According to HISS, Cl substituting for Te in Pd2AgTe4 (I41/amd) (1 in 16) has a DOS near E_F (about ±0.4 eV) of 0.367 states/eV per atom. At the HSE06 hybrid DFT level, YNi4As2 (P42/mnm) shows a DOS near E_F (about ±0.4 eV) of 0.510 states/eV per atom. At the DFT-LDA level, a neutral Sc antisite on the Ni site in ScCo2NiC (P4/mmm, no. 123) (simulation box of 30 atoms) shows a DOS near E_F (about ±0.4 eV) of 0.582 states/eV per atom. At the HSE12s level, an In atom occupying a Ge lattice site (9-fold site) in Y5Ge3 (Fmmm, no. 69) (1 of 12 replaced) shows a DOS near E_F (about ±0.4 eV) of 0.739 states/eV per atom. According to DFT (PBEsol), a neutral Ga antisite on the Ca site in Ca2Ni2GaC (Immm, no. 71) (simulation box of 24 atoms) has a DOS near E_F (about ±0.4 eV) of 0.428 states/eV per atom. According to v2-sregTM, a substitutional Hf dopant in face-centered cubic cobalt (12.5% Hf-doped) has a DOS near E_F (about ±0.4 eV) of 0.775 states/eV per atom, a spin polarization P close to the Fermi level of -66.57 %, a total spin moment per cell of 10.26 μ_B and a maximum site-projected spin moment of 1.953 μ_B. According to HSE06 hybrid DFT, a Ga atom occupying a B lattice site in CrB-type niobium monoboride (Cmcm, no. 63) (1 of 14 replaced) has a DOS near E_F (about ±0.4 eV) of 0.201 states/eV per atom. According to TM, a neutral N vacancy (site 5 of 5) in Ta2W4CN5 (P3m1) (48-atom cell) has a DOS near E_F (about ±0.4 eV) of 0.384 states/eV per atom. According to r2SCAN-L, Pb substituting for In in La2Sc2In2O (I4/mmm) (1 in 10) has a DOS near E_F (about ±0.4 eV) of 0.697 states/eV per atom. At the r2SCAN meta-GGA level, Si substituting for Ge in CoAlGe (P4/nmm) (1 in 8) shows a DOS near E_F (about ±0.4 eV) of 0.359 states/eV per atom, a spin polarization P close to the Fermi level of 19.70 %, a total spin moment per cell of 4.458 μ_B and a maximum site-projected spin moment of 0.670 μ_B. According to DFT-LDA, a Ge atom occupying a Sn lattice site in IrSn2 (Fm-3m, no. 225) (12.5% Ge-doped) has a DOS near E_F (about ±0.4 eV) of 0.428 states/eV per atom. According to AM05, TiV2WSi2 (Pm, no. 6) has a DOS near E_F (about ±0.4 eV) of 0.732 states/eV per atom. At the r2SCAN+SOC level, the neutral W vacancy (next to 8 Ta) in Ta4W3 (I4/mmm, no. 139) (simulation box of 35 atoms) shows a DOS near E_F (about ±0.4 eV) of 0.837 states/eV per atom. At the MS-PBEl level, a Br atom occupying a Se lattice site (3-fold site) in Sb8Se3 (C2/m, no. 12) (1 of 9 replaced) shows a DOS near E_F (about ±0.4 eV) of 0.261 states/eV per atom. According to r2SCAN meta-GGA, an In atom occupying an Al lattice site in Ca2GaAl (Cmcm, no. 63) (1 of 8 replaced) has a DOS near E_F (about ±0.4 eV) of 0.561 states/eV per atom. According to DFT (PBEsol), Ti2NbCu12 (I4/m, no. 87) has a DOS near E_F (about ±0.4 eV) of 0.576 states/eV per atom and an enthalpy of mixing ΔH_mix from the I4/m end members NbCu4 and TiCu4 of 5.073 meV atom⁻¹. According to r2SCAN meta-GGA, a Re atom occupying an Al lattice site (site 2 of 3) in WAl5 (P6322, no. 182) (2.5% Re-doped) has a DOS near E_F (about ±0.4 eV) of 0.208 states/eV per atom. According to rev-vdW-DF2, P substituting for S (site 3 of 5) in Sn4S5SeTe2 (Pm) (1 in 10) has a DOS near E_F (about ±0.4 eV) of 0.232 states/eV per atom. At the r2SCAN+SOC level, Ti5In11 (P4mm) shows a DOS near E_F (about ±0.4 eV) of 0.502 states/eV per atom. According to HSE06 hybrid DFT, a neutral Zn antisite on the Sn site in PtCuZn3Sn2 (P63/mmc, no. 194) (simulation box of 42 atoms) has a DOS near E_F (about ±0.4 eV) of 0.215 states/eV per atom. According to DFT (PBEsol), a Pt atom occupying a Pd lattice site in ScCoPdZn (F-43m, no. 216) (1 of 8 replaced) has a DOS near E_F (about ±0.4 eV) of 0.517 states/eV per atom. At the HSEsol level, BaNi3 (P63/mmc) shows a DOS near E_F (about ±0.4 eV) of 0.524 states/eV per atom. At the r2SCAN meta-GGA level, a neutral Zr antisite on the Bi site in Zr6GaBi2 (P-62m, no. 189) (simulation box of 27 atoms) shows a DOS near E_F (about ±0.4 eV) of 0.657 states/eV per atom. At the r2SCAN+rVV10 level, a substitutional Hf dopant (12-fold site) in beta-tungsten (1 of 32 replaced) shows a DOS near E_F (about ±0.4 eV) of 0.437 states/eV per atom. At the BEEF-vdW level, nickel aluminum oxide (I41/amd, no. 141) shows a DOS near E_F (about ±0.4 eV) of 0.439 states/eV per atom, a spin polarization P close to the Fermi level of -99.99 % and a maximum site-projected spin moment of 1.570 μ_B. According to TPSS, Cr3Mo3Ge2 (R32, no. 155) has a DOS near E_F (about ±0.4 eV) of 0.691 states/eV per atom. According to r2SCAN meta-GGA, an Al atom occupying a Sn lattice site in AuSn2 (C2/c, no. 15) (1 of 16 replaced) has a DOS near E_F (about ±0.4 eV) of 0.406 states/eV per atom. According to HSE06 hybrid DFT, the neutral Y vacancy in Y2Pd6B (Fm-3m, no. 225) (simulation box of 36 atoms) has a DOS near E_F (about ±0.4 eV) of 0.357 states/eV per atom. According to HSE12, the neutral Nb vacancy (site 2 of 3) in TiNbO4 (Cm, no. 8) (simulation box of 36 atoms) (remark: doubtful: the run may have ended in a false, metastable or unconverged electronic or spin state) has a DOS near E_F (about ±0.4 eV) of 0.220 states/eV per atom. At the TM level, a neutral Al antisite on the Ga site in GaAl5 (P-3m1, no. 164) (simulation box of 24 atoms) shows a DOS near E_F (about ±0.4 eV) of 0.407 states/eV per atom. According to HSE06 hybrid DFT, a neutral Au vacancy in Hf3IrAu2Al3 (P31m) (27-atom cell) has a DOS near E_F (about ±0.4 eV) of 0.389 states/eV per atom. According to HSE06 hybrid DFT, a Lu atom occupying a Sc lattice site (site 3 of 3) in Sc5AsTe5 (C2/m, no. 12) (1 of 20 replaced) has a DOS near E_F (about ±0.4 eV) of 0.309 states/eV per atom.